amorphous In-Ga-O with In:Ga = 1:2, In atom (with a share of the trapped electrons; neighbours O at 2.11, 2.13, 2.15, 2.56 and 2.64 Å; nearest metal Ga at 2.71 Å; 1.66 Å from the defect) at an O vacancy (charge 0; the missing O was bonded to 1 In and 2 Ga; nearest metals Ga at 1.6 Å, In at 1.7 Å, Ga at 1.9 Å, Ga at 3.0 Å and Ga at 3.4 Å); HSE06 ΔSCF on r2SCAN geometries (remark: not checked against measurements; a learned potential made the glass); XPS chemical shift ΔEb of the In 3d level relative to its mean in the defect-free film -0.06 eV
amorphous In-Ga-Zn oxide (In:Ga:Zn = 2:1:3), In atom (neighbours O at 2.12, 2.12, 2.15, 2.15, 2.20 and 2.30 Å; nearest metal Zn at 3.02 Å; 2.78 Å from the defect) at interstitial H (charge +1; as a hydroxyl; nearest metals In at 2.5 Å, Zn at 2.6 Å, In at 2.6 Å, Zn at 2.7 Å and Zn at 2.8 Å); LAK ΔSCF on r2SCAN geometries (remark: not checked against measurements; a learned potential made the glass; without the cell's charged background, about 0.2 eV higher per unit of positive charge); XPS chemical shift ΔEb of the In 3d level relative to its mean in the defect-free film 0.03 eV
amorphous indium gallium zinc oxide with an atomic ratio of In:Ga:Zn = 10:1:1, In atom (with a share of the trapped electrons; neighbours O at 2.11, 2.14, 2.26 and 2.27 Å; nearest metal In at 3.11 Å; 1.75 Å from the defect) at an O vacancy with one H 3.1 Å away (charge -1; as H on metal; the missing O was bonded to 4 In; the metals nearest to the vacant site are In at 1.7 Å, In at 1.9 Å, In at 2.2 Å, In at 3.1 Å and In at 3.7 Å); r2SCAN ΔSCF (remark: not checked against measurements; a learned potential made the glass; it may ionize in a larger cell; metals trap two of the electrons, and in HSE06 such forms are almost never as stable as charge +1; without the cell's charged background, about 0.2 eV higher per unit of positive charge); XPS chemical shift ΔEb of the In 3d level relative to its mean in the defect-free film -0.64 eV
amorphous indium gallium zinc oxide with an atomic ratio of In:Ga:Zn = 4:1:1, In atom (with a share of the trapped electrons; neighbours O at 2.07, 2.21, 2.21, 2.38 and 2.42 Å; nearest metal Ga at 2.86 Å; 1.81 Å from the defect) at an O vacancy with one H 3.7 Å away (charge -1; as H on metal; the missing O was bonded to 4 In; the metals nearest to the vacant site are Ga at 1.7 Å, In at 1.7 Å, In at 1.8 Å, In at 3.2 Å and Zn at 3.6 Å); HSE06 ΔSCF on r2SCAN geometries (remark: not checked against measurements; a learned potential made the glass; it may ionize in a larger cell; metals trap two of the electrons, and in HSE06 such forms are almost never as stable as charge +1; without the cell's charged background, about 0.2 eV higher per unit of positive charge); XPS chemical shift ΔEb of the In 3d level relative to its mean in the defect-free film -0.17 eV